Task: estimate the HSE06 ΔSCF on r2SCAN geometries result for an In atom (neighbours O at 2.07, 2.14, 2.14 and 2.21 Å; H at 1.84 Å; nearest metal Ga at 2.98 Å; 1.84 Å from the defect) at interstitial H (charge -1; as H on metal; nearest metals In at 1.8 Å, In at 2.3 Å, Ga at 2.4 Å, Ga at 2.7 Å and Ga at 3.1 Å) in a-InGaZnO (In:Ga:Zn = 1:3:2) (remark: not checked against measurements; a learned potential made the glass; usually not the lowest form at this charge; includes a lasting rearrangement of the glass; without the cell's charged background, about 0.2 eV higher per unit of positive charge).
Answer: In 3d core-level binding energy shift relative to the In average in the defect-free film -0.18 eV

Q: What does RPBE//rev-vdW-DF2 give for SiH$_3$ on the Si-terminated PtSi(011) surface (axes b < a < c) with a precoverage of 17.7 Pt per nm² (surface cell area 1.58 nm²) (remark: the same calculation in rev-vdW-DF2 missed its lab check on clean surfaces; a bond is so stretched that an adsorbate may be little more than its pieces)?
A: The formation energy ΔE$_f$ with respect to gaseous SiH$_4$ and H$_2$ is -1.17 eV and the adsorption energy relative to that on the clean surface (positive = destabilized) is -0.58 eV.

Task: estimate the HSE06 on r2SCAN geometries result for a Ga atom (neighbours O at 1.82, 1.83, 1.88 and 1.96 Å; nearest metal Zn at 2.86 Å; 4.6 Å from the defect) at an O vacancy (charge +1; the missing O was bonded to 3 Ga; nearest metals Ga at 1.5 Å, Ga at 1.7 Å, Ga at 3.0 Å, Ga at 3.2 Å and Ga at 3.6 Å) in amorphous Ga-Zn oxide (Ga:Zn = 5:1) (remark: not checked against measurements; a learned potential made the glass; this method's Ga and In couplings were 30 to 70% too small in two measured radicals; the isotropic part lacks core polarization; this form is never the stable one in HSE06).
Answer: isotropic component of the ⁶⁹Ga hyperfine coupling tensor 29.0 MHz, ⁶⁹Ga hyperfine tensor principal component with the smallest absolute value 25.7 MHz, principal value of A(⁶⁹Ga) with the second-largest magnitude 26.3 MHz and principal ⁶⁹Ga hyperfine coupling constant of largest magnitude 35.1 MHz

Task: estimate the r2SCAN meta-GGA result for crystalline AlAs (F-43m) containing 6.25 C_Al impurities per hundred Al sites (1.4×10²¹ cm⁻³) (non-SOC calculation, ordered array of neutral impurities, host at its undoped r2SCAN lattice constants) (remark: not checked against measurements).
Answer: ΔE$_V$ on doping (host-core aligned) 0.044 eV, fraction of spectral weight preserved at the valence band edge 95 %, C character of the VBM 1.1 %, minority-minus-majority spin splitting of the valence band maximum (VBM) 0.021 eV, E$_C$(doped) − E$_C$(undoped) with the host cores aligned -0.029 eV and Bloch character retained by the conduction band edge 92 %

Task: estimate the r2SCAN meta-GGA result for an oxygen interstitial defect ($\mathrm{O_{i}}$) in ZrN (Fm-3m) (most favorable position, O surrounded by 4 Zr and 4 N atoms, supplied by H$_2$O decomposition with H$_2$ evolution) (remark: not checked against measurements).
Answer: solution energy without ZPE correction 1.66 eV and heat of solution with zero-point correction 1.48 eV

Task: estimate the r2SCAN on HSE06 geometries result for a ruthenium substitutional on gallium ($\mathrm{Ru_{Ga}}$) in zinc-blende GaP (charge -1, spin 1, about C3v symmetry, nucleus: P with 1 Ru at 2.27 Å and 3 Ga at 2.36 to 2.37 Å, 2.27 Å from the atom with the most spin) (remark: the ground state is unsure).
Answer: spin-up minus spin-down electron count in the atom's Voronoi cell 0.022 electrons

Q: What does ωB97X-D3(BJ) give for the gas-phase protolysis Al(CH3)2Cl + (CH3)2NNH2 → Al(CH3N(CH3)NH)(CH3)Cl + CH4?
A: The change in entropy from reactants to products at 298 K and 1 bar is -47.6 J/(mol K) and the zero-point energy difference (products minus reactants) is -1.5 kJ mol⁻¹.

Task: estimate the rev-vdW-DF2 result for CH(ads) on (Co,Si)-terminated CoSi(100) (Si precoverage = 15.4 atoms/nm²) (surface cell area 1.17 nm²) (remark: this method missed its lab check on clean surfaces).
Answer: formation energy ΔE$_f$ with respect to gaseous CH$_4$ and H$_2$ 0.40 eV and adsorption energy relative to that on the clean surface (positive = destabilized) -0.86 eV

Q: What does r2SCAN meta-GGA give for the barium-hydrogen pair ($\mathrm{Ba_{Hf}}$–$\mathrm{H_{i}}$) in monoclinic HfO$_2$ (charge -1, atom: O with 1 H at 0.98 Å, 2 Hf at 2.16 to 2.20 Å, 1 O at 2.56 Å and 1 Ba at 2.61 Å, 1.0 Å from the defect)?
A: The O Bader charge q (ground state) is -1.34 e and the change in O Bader charge relative to the perfect crystal is -0.05 e.

Task: estimate the ωB97X-D3(BJ) result for the formation of Nb(GeH$_2$F)F$_4$ from NbF$_5$ and GeH$_2$ via gas-phase insertion (remark: the bond is only partly broken in the product).
Answer: change in entropy from reactants to products at 298 K and 1 bar -150.0 J/(mol K) and zero-point energy difference (products minus reactants) 13.5 kJ mol⁻¹

Q: What does DFT-LDA give for wurtzite-type ZnO with cadmium substituted on 8.33% of the cation sites ((0001) film, +2% biaxial strain, one Zn$_{44}$Cd$_4$O$_{48}$ SQS) (remark: not checked against measurements)?
A: The κ$_⊥$ (static, perpendicular to c, fixed strain) is 10.27 and the ε$_{33}$^S (static) is 11.10.

Q: What does PBEsol ΔSCF on r2SCAN+rVV10 geometries give for a C atom (in C3H9Si; bonded to 3 H and Si; one of 3 alike) of reacted SiMe3(NMe2) (split into C3H9Si (on O) and C3H9N (with CH3 from the slab, with no bond to the surface)) on (101) surface of α-cristobalite SiO$_2$ with OCH$_3$ at a coverage of 4.9 nm⁻² (coverage 0.61 × 10¹⁴ cm⁻²) (remark: not checked against measurements; other products may be lower)?
A: The C 1s CLS (reference: C bonded to 3 H and 1 Si in gaseous TMSDMA) is -1.03 eV.

Q: What does LAK on r2SCAN geometries give for an H that isn't a hydroxyl's at an O vacancy holding one H (charge 0; with one electron trapped on metals) in amorphous InGaZnO$_4$ generated with a cooling rate of 270 K/ps (remark: not checked against measurements; a learned potential made the glass; such forms are almost never the stable ones; some sites may ionize in a larger cell; some sites aren't minima in HSE06; some sites have a separate and much higher structure than the next lower charge's)?
A: The A$_{iso}$(¹H) (avg. of 21 sites) is 46 MHz, the minimum isotropic ¹H hyperfine coupling constant over 21 sites is 2.0 MHz, the highest ¹H isotropic hyperfine coupling A$_{iso}$ among 21 sites is 205 MHz, the 1σ spread in A$_{iso}$(¹H) across 21 sites is 56 MHz, the ¹H isotropic hfc, mean over 3 sites where it bonds to 1 In and 1 Ga is 83 MHz and the ¹H isotropic hfc, mean over 5 sites where it bonds to 1 In and 1 Zn is 32 MHz.

Q: What does r2SCAN on r2SCAN+rVV10 geometries give for one CO molecule in glassy TiSi$_2$O$_6$ (at one cell's bottleneck, in a ring of 3 Ti, 4 Si and 7 O atoms, centred 1.93 Å from the nearest atom of the undisturbed glass, closest contact C to O 2.40 Å) (remark: not checked against measurements; a learned potential made the glass)?
A: The activation energy of permeability (peak of the lowest-barrier path across the glass, gas-phase reference) is 1.01 eV and the diffusion activation energy E$_D$ (maximum along the most favourable pathway through the glass, measured from the most stable site) is 1.16 eV.

Task: estimate the RPBE on rescaled r2SCAN geometries result for an unsupported (10-10) film with a thickness of 1.13 nm, made of VSi$_2$ (P6$_2$22) (17 atomic planes thick, silicon outermost on each side, initially 0.64 Å from the silicon plane beneath) (remark: functionals differ widely on its moments).
Answer: N(E$_F$) 0.673 states/(eV atom)

Task: estimate the DFT (PBEsol) result for the band of the antisymmetric Al-O stretch of O bonded to three Al and Hf (mixed with the motion of the slab's own bonds; one mode per cell) at the reacting site after the step O-H* + HfCl4 → O-HfCl3* + HCl on amorphous Al2O3 with 7.2 OH per nm² (1.1 nm² cell) (remark: such values missed their lab check in r2SCAN+rVV10; one small patch, and a learned potential made the glass; other bonds also changed, which the equation doesn't show; the product may have lower forms).
Answer: ν̃_harm 729 cm-1